4H-SiC (space group P6_3mc, No. 186), Pb on the Si site (PbSi), 4H phase, 1×10²⁰ cm⁻³ neutral defects on Si h sites; HSE06 (partly with r2SCAN force constants) + T-matrix and Boltzmann transport (remark: the same calculation in r2SCAN missed its lab check; from a small supercell, whose images affect the defect strongly); average inverse phonon lifetime due to defects at 2 THz: 6.9 ns⁻¹; average inverse phonon lifetime due to defects at 3 THz: 290 ns⁻¹; average inverse phonon lifetime due to defects at 4 THz: 410 ns⁻¹; average inverse phonon lifetime due to defects at 6 THz: 71 ns⁻¹; average inverse phonon lifetime due to defects at 8 THz: 61 ns⁻¹; average inverse phonon lifetime due to defects at 12 THz: 74 ns⁻¹
Co3B (space group Pnma, No. 62); RPBE//rev-vdW-DF2 (remark: not checked against measurements); Gibbs free energy of formation at 200 °C (harmonic approximation): -0.179 eV per atom; Gibbs free energy of formation at 300 °C (harmonic approximation): -0.181 eV per atom; Gibbs free energy of formation at 400 °C (harmonic approximation): -0.182 eV per atom